compound	space group	case	theory	remark	surface energy [J/m2]
Nb4V2C3	P31m	(10-10) surface, 9.1 Å film	HISS	doubtful: it includes the strain energy of another functional's geometry	3.36
Pt$_{4}$CoFe$_{3}$	P4/mmm	(110) slab, film thickness 7.6 Å	DFT (r2SCAN)	-	2.29
ZnInScSe$_{3}$	P2$_{1}$/m	(100) slab, film thickness 14.6 Å	PET-OMat-S (machine-learned potential)	-	0.24
NbScP	Pnma	(110) slab, film thickness 9.4 Å	DFT (PBEsol)	-	2.17
Al$_{3}$Pd$_{2}$RhZr$_{3}$	P$\bar{6}$2m	(10$\bar{1}$0) slab, film thickness 6.2 Å	BEEF-vdW	doubtful: it includes the strain energy of another functional's geometry	1.94
FeSc$_{5}$	C2/m	(110) slab, film thickness 12.2 Å	r2SCAN+rVV10	-	1.74
Sn$_{2}$Ga$_{2}$In$_{3}$	C2/m	(100) slab, film thickness 15.3 Å	MS0	doubtful: it includes the strain energy of another functional's geometry	0.47
Heusler AlCo$_{2}$Zr	-	(110) slab, film thickness 10.6 Å	SevenNet-l3i5 (machine-learned potential)	-	1.70
HfAu	P4/nmm	(001) slab, film thickness 12.5 Å	PET-MAD-S 1.6 (machine-learned potential)	-	2.71
Sn$_{2}$VBaF$_{8}$	P$\bar{1}$	(010) slab, film thickness 16.5 Å	DFT (PBEsol)	-	0.10
Ti$_{2}$Sr$_{2}$As$_{2}$OF$_{2}$	I4/mmm	(100) slab, film thickness 8.0 Å	MS0	doubtful: it includes the strain energy of another functional's geometry	1.06
GaZnAgSe$_{3}$	Cm	(010) slab, film thickness 6.0 Å	PBEsol+D3(BJ)	doubtful: it includes the strain energy of another functional's geometry	0.67
KICl$_{2}$	C2/c	(001) slab, film thickness 8.7 Å	hybrid DFT (HSE06)	-	0.05
CrMoC	P3m1	(11$\bar{2}$0) slab, film thickness 5.9 Å	PET-OMat-S (machine-learned potential)	-	3.04
PtPd8As2	C2/m	(110) surface, 11.5 Å film	DFT (PBEsol)	-	1.57
Cd$_{2}$Au$_{4}$Ca	I4/mmm	(100) slab, film thickness 7.1 Å	DFT (PBEsol)	-	1.08